formula & symmetry & system & theory & remark & overall reaction energy per atom removed [eV] \\
\hline
α-PdCl$_2$(110) surface & - & reaction Pd* + 2 Cl* + 2 H2O(g) → Pd vacancy + Pd(OH)2(g) + 2 HCl(g) at a top Pd atom (originally bonded to 4 Cl), in-plane supercell area: 1.55 nm2 & RPBE//r2SCAN+rVV10 & r2SCAN+rVV10 missed its lab check on which materials etch & 3.97 \\
(100) facet of δ-ZnCl$_2$ & - & reaction Zn* + 2 Cl* + H2O(g) → Zn vacancy + ZnCl(OH)(g) + HCl(g) at a top Zn atom (originally bonded to 4 Cl), in-plane supercell area: 1.82 nm2 & RPBE//r2SCAN+rVV10 & r2SCAN+rVV10 missed its lab check on which materials etch & 2.09 \\
(100)-oriented β-ZrF$_4$ surface & - & reaction Zr* + 4 F* + Hacnac(g) → Zr vacancy + ZrF3(acnac)(g) + HF(g) (acnac = 4-iminopent-2-en-2-olate) at a top Zr atom (originally bonded to 6 F), in-plane supercell area: 1.54 nm2 & HSE06-D3(BJ)//r2SCAN+rVV10 & r2SCAN+rVV10 missed its lab check on which materials etch & 2.93 \\
fluorine-terminated m-HfO$_2$(-111) with a F surface density of 18.3 nm⁻² & - & reaction Hf* + 4 F* + 3 SiH4(g) → Hf vacancy + HfH3F(g) + 3 SiH3F(g) at a top Hf atom (originally bonded to 6 F; already out on the surface, 6.3 Å from its lattice site), restructured surface, 1.31 nm² supercell & HSE06-D3(BJ)//r2SCAN+rVV10 & r2SCAN+rVV10 missed its lab check on which materials etch; the surface has many rebuilt forms, and lower ones may exist; the surface is metastable, as it has a lower form & 5.86 \\
bulk MnCl2 & R-3m & etch reaction MnCl2(s) + 2 CNCH3(g) → MnCl2(CNCH3)2(g) & ωB97M-V//r2SCAN+rVV10 & only r2SCAN+rVV10 has a lab check's verdict & 0.81 \\
chlorinated (-111)-oriented slab of monoclinic HfO$_2$ with 9.2 × 10¹⁴ chlorine atoms per cm² & - & reaction Hf* + 4 Cl* + 2 Hacnac(g) → Hf vacancy + HfCl2(acnac)2(g) + 2 HCl(g) (acnac = 4-iminopent-2-en-2-olate) at a top Hf atom (originally bonded to 4 O and 3 Cl), in-plane supercell area: 1.31 nm2 & r2SCAN+rVV10 & this method missed its lab check on which materials etch; includes the strain of a crowded layer; may include a rearrangement of the surface & 0.81 \\
bulk CuCl & F-43m & etch reaction CuCl(s) + 2 NMe3(g) → CuCl(NMe3)2(g) & HSE06-D3(BJ)//r2SCAN+rVV10 & only r2SCAN+rVV10 has a lab check's verdict & 0.40 \\
fluorinated rutile SnO2(110), with 9.3 F per nm² & - & reaction Sn* + 4 F* + 2 N2H4(g) → Sn vacancy + SnF4(N2H4)2(g) at a top Sn atom (originally bonded to 5 O and 1 F), 1.29 nm² cell & rev-vdW-DF2//r2SCAN+rVV10 & not checked against measurements; sensitive to the slab's thickness & 2.19 \\
bulk ScF3 & Pm-3m & etch reaction ScF3(s) + 3 HNMe2(g) → Sc(NMe2)3(g) + 3 HF(g) & ωB97M-V//r2SCAN+rVV10 & only r2SCAN+rVV10 has a lab check's verdict & 7.92 \\
bulk LaF$_3$ crystal & P-3c1 & etch reaction LaF3(s) + 2 Hdmae(g) → LaF(dmae)2(g) + 2 HF(g) (dmae = 2-dimethylaminoethoxide) & rev-vdW-DF2//r2SCAN+rVV10 & only r2SCAN+rVV10 has a lab check's verdict & 4.23 \\
fluorinated MgO(111), with 13.1 F per nm² & - & reaction Mg* + 2 F* + 2 Al(CH3)3(g) → Mg vacancy + Mg(CH3)2(g) + 2 AlF(CH3)2(g) at a top Mg atom (originally bonded to 3 O and 3 F), in-plane supercell area: 1.22 nm2 & RPBE//r2SCAN+rVV10 & r2SCAN+rVV10 missed its lab check on which materials etch & 5.02 \\
bulk BaF2 & Fm-3m & etch reaction BaF2(s) + 2 pyridine(g) → BaF2(py)2(g) (py = pyridine) & ωB97M-V//r2SCAN+rVV10 & only r2SCAN+rVV10 has a lab check's verdict & 2.66 \\
InF3(01-12) & - & reaction In* + 3 F* + N2H4(g) → In vacancy + InF3(N2H4)(g) at a top In atom (originally bonded to 6 F), 1.17 nm² cell & ωB97M-V//r2SCAN+rVV10 & not checked against measurements & 3.32 \\
HfF$_4$(-111) slab & - & reaction Hf* + 4 F* + 2 SiCl4(g) → Hf vacancy + HfF2Cl2(g) + 2 SiFCl3(g) at a top Hf atom (originally bonded to 6 F), in-plane supercell area: 1.78 nm2 & rev-vdW-DF2//r2SCAN+rVV10 & r2SCAN+rVV10 missed its lab check on which materials etch & 1.81 \\
Fe(110) with an adatom & - & reaction Fe* + 2 HCl(g) + 2 PMe3(g) → FeCl2(PMe3)2(g) + H2(g) at the added Fe atom (originally bonded to 4 Fe), 1.44 nm² cell & RPBE//r2SCAN+rVV10 & not checked against measurements & -2.08 \\
fluorinated α-Al2O3(0001), with 10.2 F per nm² & - & reaction Al* + 3 F* + HCl(g) → Al vacancy + AlF2Cl(g) + HF(g) at a top Al atom (originally bonded to 3 F and 3 O), in a rebuilt form of the surface, 1.37 nm² cell & RPBE//r2SCAN+rVV10 & r2SCAN+rVV10 missed its lab check on which materials etch; the surface has many rebuilt forms, and lower ones may exist & 2.97 \\
adsorbate-free Sc$_2$O$_3$(111) (bixbyite) & - & reaction Sc* + 3 H(Me2amd)(g) → Sc vacancy holding 3 H + Sc(Me2amd)3(g) (Me2amd = N,N'-dimethylacetamidinate) at a top Sc atom (originally bonded to 5 O), in-plane supercell area: 1.67 nm2 & RPBE//r2SCAN+rVV10 & r2SCAN+rVV10 missed its lab check on which materials etch & 1.09 \\
HfF$_4$(-111) slab & - & reaction Hf* + 4 F* + SiH4(g) → Hf vacancy + HfHF3(g) + SiH3F(g) at a top Hf atom (originally bonded to 6 F), in-plane supercell area: 1.78 nm2 & rev-vdW-DF2//r2SCAN+rVV10 & r2SCAN+rVV10 missed its lab check on which materials etch & 3.33 \\
bulk SnF4 & I4/mmm & etch reaction SnF4(s) + 4 HBr(g) → SnBr4(g) + 4 HF(g) & HSE06-D3(BJ)//r2SCAN+rVV10 & only r2SCAN+rVV10 has a lab check's verdict & -0.88 \\
Ni(111) with an adatom & - & reaction Ni* + 3 PF3(g) → Ni(PF3)3(g) at the added Ni atom (originally bonded to 3 Ni), 1.30 nm² cell & RPBE//r2SCAN+rVV10 & not checked against measurements & -1.37 \\
CdF$_2$(111) slab & - & reaction Cd* + 2 F* + 2 H2(g) → Cd vacancy + CdH2(g) + 2 HF(g) at a top Cd atom (originally bonded to 7 F), in-plane supercell area: 1.50 nm2 & ωB97M-V//r2SCAN+rVV10 & r2SCAN+rVV10 missed its lab check on which materials etch & 5.00 \\
bulk LaCl$_3$ crystal & P63/m & etch reaction LaCl3(s) + H2(g) → LaHCl2(g) + HCl(g) & ωB97M-V//r2SCAN+rVV10 & only r2SCAN+rVV10 has a lab check's verdict & 6.18 \\
anatase TiO$_2$(101) after fluorination to 10.3 F nm⁻² & - & reaction Ti* + 4 F* + Ga(NMe2)3(g) → Ti vacancy + TiF3(NMe2)(g) + GaF(NMe2)2(g) at a top Ti atom (originally bonded to 4 O and 2 F), in-plane supercell area: 1.16 nm2 & RPBE//r2SCAN+rVV10 & r2SCAN+rVV10 missed its lab check on which materials etch & 1.16 \\
α-AlF3(01-12) at its fivefold site & - & reaction Al* + 3 F* + 2 H2O(g) → Al vacancy + AlF(OH)2(g) + 2 HF(g) at a top Al atom (originally bonded to 5 F), 1.92 nm² cell & RPBE//r2SCAN+rVV10 & r2SCAN+rVV10 missed its lab check on which materials etch & 4.19 \\
fivefold-coordinated site on CrF$_3$(01-12) & - & reaction Cr* + 3 F* + 2 CH4(g) → Cr vacancy + CrF(CH3)2(g) + 2 HF(g) at a top Cr atom (originally bonded to 5 F), in-plane supercell area: 1.27 nm2 & HSE06-D3(BJ)//r2SCAN+rVV10 & r2SCAN+rVV10 missed its lab check on which materials etch; includes a rearrangement of the surface & 8.89 \\
ZnF$_2$(101) slab & - & reaction Zn* + 2 F* + 2 Hacac(g) → Zn vacancy + Zn(acac)2(g) + 2 HF(g) at a top Zn atom (originally bonded to 5 F), in-plane supercell area: 1.32 nm2 & RPBE//r2SCAN+rVV10 & r2SCAN+rVV10 missed its lab check on which materials etch & 1.53 \\
bulk NiF$_2$ crystal & P42/mnm & etch reaction NiF2(s) + C2H6(g) → NiF(C2H5)(g) + HF(g) & r2SCAN+rVV10 & another spin state is close in energy & 4.69 \\
bulk La2O3 & P-3m1 & etch reaction 1/2 La2O3(s) + 3 HCl(g) + pyridine(g) → LaCl3(py)(g) + 1.5 H2O(g) (py = pyridine) & r2SCAN+rVV10 & - & -0.86 \\
GaF3(01-12) with one added GaF3 unit & - & reaction Ga* + 3 F* + HCOOH(g) → GaF2(HCOO)(g) + HF(g) at the added Ga atom (originally bonded to 6 F), 2.01 nm² cell & HSE06-D3(BJ)//r2SCAN+rVV10 & r2SCAN+rVV10 missed its lab check on which materials etch & 2.05 \\
bulk Y$_2$O$_3$ crystal & Ia-3 & etch reaction 1/2 Y2O3(s) + 3 CH3SH(g) → Y(SCH3)3(g) + 1.5 H2O(g) & r2SCAN+rVV10 & - & 3.83 \\
bulk Ga2O3 & C2/m & etch reaction 1/2 Ga2O3(s) + 3 HCl(g) + CH3CN(g) → GaCl3(CH3CN)(g) + 1.5 H2O(g) & HSE06-D3(BJ)//r2SCAN+rVV10 & only r2SCAN+rVV10 has a lab check's verdict & -1.04 \\